We ran DFT-PBEsol on Mo1 Ru1 (space group P-6m2) and found that its formation energy is 0.07 eV per atom.